DFT results

Task: estimate the r2SCAN+U+rVV10 result for FeSO3·3H2O [P21/c].
Answer: linear pressure coefficient of Eg -13.6 meV/GPa, calculated bandgap volume deformation potential αV 0.53 eV, calculated rate of change of the minimum vertical gap with the natural logarithm of volume 0.31 eV, logarithmic volume derivative of the magnetic moment 0.01 and bulk modulus 38.9 GPa